Computed values

We ran PBEsol on HSE06 geometries on a substitutional Mg impurity at the Ga site neighboring a substitutional Zn impurity at the Ga site (Mg_Ga–Zn_Ga) in gallium(III) phosphide (charge -1, spin 1/2, about Cs symmetry, nucleus: P with 3 Ga at 2.34 to 2.36 Å and 1 Zn at 2.40 Å, 3.68 Å from the atom with the most spin) (remark: probably depends on the cell's size; the isotropic part lacks core polarization; in a test radical the isotropic part was over 25% off the all-electron value) and found that its isotropic component of the phosphorus-31 hyperfine tensor is 63.0 MHz and its ³¹P dipolar HFC A_dip (A∥ = A_iso + 2A_dip) is 38.1 MHz.